When a neutral vacancy on the gallium sublattice in magnesium gallium bismuth oxide Mg2GaBiO6 in R3 (supercell size: 40 atoms) is calculated with DFT-HSE06, the calculated largest spacing between adjacent energy levels near the Fermi level is 1.979 eV, the calculated HOMO-LUMO gap is 1.979 eV, the total magnetic moment per cell is 3 μB and the maximum local spin moment is 0.677 μB.